Pt3Mn4 [R3, No. 146] (at p = 10 GPa) was studied in HSE06 hybrid DFT (remark: not the ground state), where its magnetization M equals 2.51 μ_B/atom.